r²SCAN+U gives the (100) ZnFeF4 surface (space group No. 65) (outermost layer F, subsurface ZnFeF2) a surface energy γ of 0.74 J m-2.